Computed values

amorphous indium gallium oxide with an atomic In:Ga ratio of 1:5, O atom (neighbours Ga at 1.84 Å (which has 4 O), Ga at 1.89 Å (4 O), In at 2.20 Å (5 O); 2.44 Å from the defect) at an O vacancy (charge +2; the missing O was bonded to 3 Ga; nearest metals Ga at 2.1 Å, Ga at 2.6 Å, Ga at 2.7 Å, Ga at 3.1 Å and Ga at 3.4 Å)
functional: HSE06 on r²SCAN geometries
remark: such values missed their lab check; a learned potential made the glass; includes a lasting rearrangement of the glass
C_Q(¹⁷O): 6.41 MHz
EFG asymmetry parameter η: 0.47

Al self-interstitial diffusion along the Σ5(310)[001] symmetric tilt grain boundary of CsCl-type RuAl
functional: RPBE
remark: not checked against measurements; may depend on the cell's width
diffusion barrier along [1-30]: 2.78 eV

the gas-phase dissociative electron attachment e⁻ + Ag(MeCp) → Ag + MeCp⁻
functional: PBE0-D3(BJ)//ωB97X-D3(BJ)
remark: not checked against measurements
thermochemical threshold E_th(0 K): -0.21 eV

Al-rich antiphase boundary on (1 1 1) with displacement vector 1/2[1 0 0] in fluorite PtAl2
functional: RPBE
remark: not checked against measurements
specific energy of the antiphase boundary, referenced to an elemental aluminum reservoir: 0.584 J m⁻²